Computed values

GST-124, free-standing 2D crystal
functional: DFT-PBE
average nearest-neighbor distance: 2.984 angstrom
distance between the outermost atomic planes: 11.14 angstrom
cell length a: 4.259 angstrom
average distance from the Sb site to its 6 nearest neighbors: 3.096 angstrom

ZnCdSeTe (Pmm2), +2% uniaxial strain along [010], other dimensions held
functional: DFT-PBEsol
average nearest-neighbor distance: 2.601 angstrom
shortest bond length from Se to its first coordination sphere: 2.506 angstrom
d_max from Se to its first coordination shell: 2.660 angstrom